LAK on r2SCAN geometries run on non-crystalline InGaZnO4, In atom (with a share of the trapped electrons; neighbours O at 2.15, 2.21, 2.30 and 2.33 Å; nearest metal Zn at 2.58 Å; 1.74 Å from the defect) at an O vacancy (charge 0; the missing O was bonded to 2 In and 2 Zn; nearest metals In at 1.7 Å, Zn at 1.8 Å, In at 2.4 Å, Ga at 3.0 Å and Zn at 3.5 Å) (remark: such values missed their lab check, which had only other elements; a learned potential made the glass; includes a lasting rearrangement of the glass) finished: ¹¹⁵In quadrupole coupling C_Q (eQV_zz/h) = 197 MHz, electric-field-gradient (EFG) asymmetry η = 0.71